First-principles data

Within r2SCAN, V3Co3Ga2 in R3m is found to have a largest atomic magnetic moment of 1.55 Bohr magnetons, a μ0M of 0.00 T, a modulus of the electron spin polarization P(EF) of 0.00 % and a FM stabilisation energy against the most favourable competing order of -15 meV per magnetic atom.
Within the RPA on a reaction (on r2SCAN's orbitals, with some energies from r2SCAN), hexagonal CuS (remark: from its rivals) is found to have a V_avg (RPA, vs. Li, lower cutoff 0.05 V) of 1.66 V.
Within r2SCAN, monoclinic ScHf₅N₅ in C2/m is found to have an E_form of -1.8 eV per atom.
Within HSE06, Cs3CoF5 in I4/mcm is found to have a calculated E_gap of 5.0 eV.